First-principles data

r2SCAN+rVV10 predicts that H2O adsorbed on a full inhibitor layer of hexanethiol (bound by HexSH → C6H13S* + ½ H2; 5.7 per nm²) on clean Ru(0001) (1.57 nm² surface unit cell) (remark: this method missed its lab check on layers' densities and losses) has a molecular adsorption energy (negative if bound) of -0.37 eV.
r2SCAN+rVV10 gives AlCl3 adsorbed on a full inhibitor layer of butanethiol (bound by BuSH → C4H9* + S* + ½ H2; 2.7 per nm²), less one molecule per cell, on clean W(110) (1.48 nm² surface unit cell) (remark: not checked against measurements) a molecular adsorption energy (negative if bound) of -2.54 eV.
HSE06-D3(BJ)//r2SCAN+rVV10 predicts that 1,2,4-triazole adsorbed on methylated amorphous SiO2 with 2.8 × 10¹⁴ Si-CH3/cm² and 1.4 × 10¹⁴ OH/cm² (SiOCH model) (1.45 nm² surface unit cell) (remark: not checked against measurements; one patch of a glass that a learned potential made; the slab may have a lower form) has a molecular adsorption energy (negative if bound) of -1.04 eV.
rev-vdW-DF2//r2SCAN+rVV10 gives H2 adsorbed on β-Si3N4(0001) with 6.0 OH and 6.0 NH per nm², carrying the product of O-H* + MoOF4 → O-MoOF3* + HF (1.50 nm² surface unit cell) (remark: not checked against measurements; the precursor's own reaction is doubtful; the slab has a lower form) a molecular adsorption energy (negative if bound) of -0.10 eV.
optB88-vdW//r2SCAN+rVV10 gives tricarbonyl(trimethylenemethane)ruthenium adsorbed on a full inhibitor layer of aniline (bound by aniline → C6H6N* + ½ H2; 4.5 per nm²), less one molecule per cell, on clean TiN(100) surface (1.78 nm² surface unit cell) (remark: not checked against measurements) a molecular adsorption energy (negative if bound) of -0.57 eV.
HSE06-D3(BJ)//r2SCAN+rVV10 predicts that ZrCl4 adsorbed on amorphous HfO2 with 6.7 OH per 100 Å² of surface (1.19 nm² surface unit cell) (remark: not checked against measurements; includes a surface proton's move; one patch of a glass that a learned potential made) has a molecular adsorption energy (negative if bound) of -2.93 eV.
HSE06-D3(BJ)//r2SCAN+rVV10 gives WF6 adsorbed on a full inhibitor layer of acetic acid (bound by AcOH + OH* → C2H3O2* + H2O; 5.4 per nm²) on amorphous Al2O3 with 7.2 OH per 100 Å² of surface (1.11 nm² surface unit cell) (remark: not checked against measurements; one patch of a glass that a learned potential made; the reference layer relaxed to a lower form; the slab has a lower form) a molecular adsorption energy (negative if bound) of -0.46 eV.
rev-vdW-DF2//r2SCAN+rVV10 gives bis(ethylcyclopentadienyl)ruthenium adsorbed on a full inhibitor layer of 2,2,6,6-tetramethyl-3,5-heptanedione (enol) (bound by Hthd → C11H19O2* + ½ H2; 1.3 per nm²) on clean Cu(111) (1.48 nm² surface unit cell) (remark: not checked against measurements; the inhibitors move aside, over an unknown barrier) a molecular adsorption energy (negative if bound) of -0.66 eV.
optB88-vdW//r2SCAN+rVV10 predicts that HfCl4 adsorbed on a full inhibitor layer of (dimethylamino)trimethylsilane (bound by SiMe3(NMe2) + H* → SiC3H9* + C2H7N; 2.7 per nm²), less one molecule per cell, on amorphous WO3 slab with a surface OH density of 4.1 per nm², modeling the native oxide on tungsten (1.46 nm² surface unit cell) (remark: not checked against measurements; one patch of a glass that a learned potential made) has a molecular adsorption energy (negative if bound) of -1.21 eV.
r2SCAN+rVV10 predicts that HfCl4 adsorbed on a full inhibitor layer of acetylacetone (enol) (bound by Hacac + OH* → C5H7O2* + H2O; 3.1 per nm²), less one molecule per cell, on amorphous Ta2O5 with 4.7 OH per 100 Å² of surface (1.27 nm² surface unit cell) (remark: not checked against measurements; one patch of a glass that a learned potential made; the slab has a lower form) has a molecular adsorption energy (negative if bound) of -2.58 eV.
optB88-vdW//r2SCAN+rVV10 gives (dimethylamino)trimethylsilane adsorbed on clean Mo(110) (1.12 nm² surface unit cell) (remark: not checked against measurements) a molecular adsorption energy (negative if bound) of -1.15 eV.
ωB97M-V//r2SCAN+rVV10 gives (tert-butyl)phosphine adsorbed on (110) face of silicon in which every outermost atom carries one hydrogen atom (1.25 nm² surface unit cell) (remark: not checked against measurements) a molecular adsorption energy (negative if bound) of -0.37 eV.